Computed values

The reaction O-H* + MoO2Cl2 → O-MoO2Cl* + HCl (first ligand exchange) on hydroxylated wurtzite ZnO(10-10), with 3.0 terminal OH, 3.0 bridging OH and 3.0 H2O per nm² (1.34 nm² cell) was studied in RPBE//r2SCAN+rVV10 (remark: not checked against measurements; other bonds change too), where its overall reaction energy ΔE (isolated reactants → isolated products) equals 0.21 eV, its energy of reaction with all products still adsorbed, relative to the isolated reactants equals 0.48 eV and its energy change on desorption of the product molecule (adsorbed → gas) equals -0.27 eV. Within rev-vdW-DF2, N2H4* decomposition to NH2NH* and H* on the (110) face of molybdenum carrying 2.3 acetylacetonate groups per square nanometer (1.75 nm² cell, acac: acetylacetonate) (remark: not checked against measurements; the layer has a lower arrangement that the search missed) is found to have a reaction energy for separately adsorbed reactants and products of -0.77 eV. N2H4(ads) → 2 NH2(ads) on Ir(111) with 7.8 preadsorbed Cl atoms per nm² (1.03 nm² cell) was studied in optB88-vdW//rev-vdW-DF2 (remark: not checked against measurements; the layer rearranges into a higher form than its reference, and a lower one may exist; the search may have missed a lower arrangement of the layer), where its reaction energy for separately adsorbed reactants and products equals 0.34 eV. the reaction TiCp2* + H* → Ti(Cp)* + CpH* on Si-terminated C49-TiSi2(021) (axes a < c < b) was studied in RPBE//rev-vdW-DF2 (remark: this method puts whole depositions too far uphill; the surface itself rearranges), where its reaction energy for separately adsorbed reactants and products equals -0.79 eV. the step CH4* → CH3* + H* on CH3-precovered CoAl(110) (Al/Co termination, 7.7 CH3 nm⁻²) (0.91 nm² cell) was studied in r2SCAN+rVV10//rev-vdW-DF2 (remark: not checked against measurements; the energy of spin polarization is rev-vdW-DF2's; the program warned about an electronic state; the slab's lower magnetic state isn't used), where its reaction energy for separately adsorbed reactants and products equals 0.70 eV. *Rh(CH3)(PF3)2 + *H → *Rh(PF3)2 + *CH4 on Rh(100) was studied in RPBE//rev-vdW-DF2 (remark: this method puts whole depositions too far uphill; a bond is so stretched that an adsorbate may be little more than its pieces; a ligand is bound by another atom than usual), where its reaction energy for separately adsorbed reactants and products equals -0.14 eV. Within rev-vdW-DF2, SiHCl2* dissociation to SiHCl* + Cl* on the Ti5Si3(0001) surface exposing both Si and Ti (remark: not checked against measurements; the program warned about an electronic state) is found to have a reaction energy for separately adsorbed reactants and products of -1.31 eV. Within rev-vdW-DF2, the CH3CH2CH–H bond-breaking step CH3CH2CH2* → CH3CH2CH* + H* on Al-terminated D023-ZrAl3(110) (remark: not checked against measurements) is found to have a reaction energy for separately adsorbed reactants and products of -0.14 eV. The etch step (*Ge)GeCl3 + *Ge-Cl → *Ge + *Ge + GeCl4(g) (GeCl4 leaving, with a neighbour's Cl; once the site has reacted with 2 Cl2) on Si0.5Ge0.5(100)-2×1 capped with one Cl per dimer atom (at a site where one Ge atom starts bonded to Cl at 2.17, Cl at 2.17, Cl at 2.18, Ge at 2.57 Å, 1.22 nm² cell) was studied in rev-vdW-DF2//r2SCAN+rVV10 (remark: not checked against measurements; includes the strain of a crowded layer; one random arrangement of the alloy), where its reaction energy to the adsorbed products, before desorption equals -0.64 eV. the reaction HI* → H* + I* on Ru(0001) precovered with 1.9 (EtCp) per nm² (1.59 nm² cell) was studied in RPBE//rev-vdW-DF2 (remark: not checked against measurements), where its reaction energy for separately adsorbed reactants and products equals -1.96 eV. Within HSE06-D3(BJ)//r2SCAN+rVV10, the etch step (*Ge)GeF3 + F(g) → *Ge• + GeF4(g) (F• breaking the last Ge-Ge back bond; once the site has reacted with 2 F2) on Ge(110) whose top-layer Ge atoms each carry one F (1.36 nm² cell) (remark: not checked against measurements; other bonds change too) is found to have an overall reaction energy, separated reactants to separated products of -3.34 eV, an energy of the adsorbed products relative to the separated reactants, before desorption of -3.78 eV and an energy of the desorbed gaseous product relative to its adsorbed state of 0.44 eV. Within rev-vdW-DF2, the reaction HfCp(NH)* + H* → Hf(NH)* + CpH* on Hf/N-terminated HfN(100) (remark: this method puts whole depositions too far uphill) is found to have a reaction energy for separately adsorbed reactants and products of 1.63 eV. Within rev-vdW-DF2, the reaction NiCp2* + H* → Ni(Cp)* + CpH* on Ni/Si-terminated NiSi(010) (axes b < a < c) (remark: this method puts whole depositions too far uphill) is found to have a reaction energy for separately adsorbed reactants and products of -2.67 eV. The reaction N2H4 → NH2* + NH2* (dissociative adsorption) on uncovered Pt(111) surface (1.07 nm² cell) was studied in r2SCAN+rVV10 (remark: not checked against measurements; a structure isn't fully relaxed; its electronic state is in doubt), where its reaction energy with the separated reactants as the zero of energy, to the product equals -1.32 eV. Al(CH2CHCH2)(C2H5)(ads) → Al(CH2CHCH2)(ads) + C2H5(ads) on Ni2Al3(10-11) with Al termination was studied in r2SCAN+rVV10//rev-vdW-DF2 (remark: this method puts whole depositions too far uphill), where its reaction energy for separately adsorbed reactants and products equals -0.05 eV. SiH4(ads) → SiH3(ads) + H(ads) on NiSi2(111) (Si termination, Cl precoverage 7.8 nm⁻²) (1.15 nm² cell) was studied in r2SCAN+rVV10//rev-vdW-DF2 (remark: not checked against measurements; the surface itself rearranges; the layer rearranges into a higher form than its reference, and a lower one may exist), where its reaction energy for separately adsorbed reactants and products equals 1.01 eV.